- clean Si(001)-2×1, strained by +1.5% in its plane, reaction SiH3CH3(g) → SiH2CH3* + H* (dissociative adsorption) at the two atoms of one dimer (bare Si and bare Si), 2.44 nm² cell: rev-vdW-DF2//r²SCAN+rVV10 (remark: not checked against measurements) adsorption energy before reaction (negative if bound) -0.52 eV, reaction energy (from the separated reactants to the product) -2.15 eV